DFT results

We ran PBEsol on Ni6In2BiSb (Pmm2) and found that its volume is 15.5 Å³ per atom.
We ran r2SCAN+SOC on the point defect As$_\text{Ge}$ (next to 1 Si and 3 Sn) in Sn$_2$SiGe$_3$ (P3m1) (1/12 substitution) (remark: doubtful: it includes the strain energy of another functional's geometry) and found that its substitution energy is 0.20 eV.
When the point defect Cu$_\text{Ni}$ in Ni3Sn-type ZrNi$_3$ (1/18 substitution) is calculated with PBEsol, the density of states within about 0.4 eV of the Fermi level is 0.365 states/eV per atom.
When the point defect v$_\text{O}^{0}$ (site 2 of 4) in Mg$_3$ZnO$_4$ (Pmm2) (in-plane biaxial strain of +0.75%, (010) orientation (parent hexagonal {0001}), 32-atom simulation cell) is calculated with PBEsol, the theoretical widest gap near the Fermi level is 1.593 eV and the theoretical gap between filled and empty levels is 1.593 eV.
We ran PBE on the (100) facet of TaVP$_2$ (Imm2) (slab thickness = 9.7 Å) and found that its mean distance to the nearest neighbour is 2.391 Å, its distance between the film's outermost nuclei is 8.317 Å and its shortest distance between two atoms is 2.245 Å.
When the point defect Pb$_\text{Ta}$ (site 2 of 2) in Ta$_3$NbC$_4$ (Cmmm) (1/12 substitution) is calculated with r2SCAN, the substitution energy is 8.02 eV.
We ran PBE on the point defect Ir$_\text{Pd}^{0}$ in Ir$_2$Pd (I4/mmm) (27-site supercell) and found that its mean outward shift of the defect site's first shell of neighbours is -0.019 Å and its largest shift of a host atom is 0.027 Å.
We ran RPBE on the point defect Bi$_\text{Ca}$ (next to 2 Se and 4 Te) in Ca$_4$Te$_3$Se (Pm$\bar{3}$m) (25% Bi substitution) (remark: doubtful: the moment doesn't fit the electron count, so bands are partly filled on this k-mesh) and found that its net spin moment of the cell is 0.536 μB and its largest spin moment on one atom is 0.167 μB.
When the (11-20) surface of GaAlO3 (R3m) (7.7 Å film) is calculated with PBEsol, the ionization potential is 6.79 eV.
When HfZr (P$\bar{6}$m2) is calculated with PBE, the volume is 22.9 Å³ per atom.
We ran PBE+D3(BJ) on a two-dimensional (2D) nanosheet of Ga$_3$Se$_2$S (Cm) (2L) and found that its theoretical smallest direct gap is 1.665 eV.
We ran r2SCAN on the point defect v$_\text{Pd}^{0}$ in palladium ditelluride (PdTe$_2$) (Pa$\bar{3}$) (24-atom cell, Te-rich growth conditions) (remark: doubtful: it includes the strain energy of another functional's geometry) and found that its formation energy is 0.03 eV.
We ran HSE06 on the point defect N$_\text{O}$ (site 1 of 8) in HfTi$_3$O$_8$ (Cm) (1/24 substitution) and found that its theoretical gap between filled and empty levels is 2.117 eV, its net spin moment of the cell is 1 μB and its largest spin moment on one atom is 0.564 μB.
We ran PBE on the point defect v$_\text{P}^{0}$ (site 4 of 4) in In$_2$GaAl$_3$P$_6$ (Cm) (36-site supercell) (remark: doubtful) and found that its net spin moment of the cell is 0.443 μB and its largest spin moment on one atom is 0.035 μB.
When In substituting for Si in GeSi2O6 (C2) (1 in 8) is calculated with RPBE (remark: doubtful: it includes the strain energy of another functional's geometry), the substitution energy is 6.78 eV.
We ran optB86b-vdW on the (110) surface of B2 NiAl (Pm-3m) (6.1 Å film) and found that its density of states within about 0.2 eV of the Fermi level is 0.551 states/eV per atom.